We ran HSE06 hybrid DFT on a Se_Si-Se_Si pair in Si (spin-1/2 defect with charge +1 in a roughly D_3d configuration) (remark: probably depends on the cell's size; sensitive to the k-mesh) and found that its net spin magnetization summed over all Se sites is 0.03 electrons and its net spin magnetization summed over all Si sites is 0.96 electrons.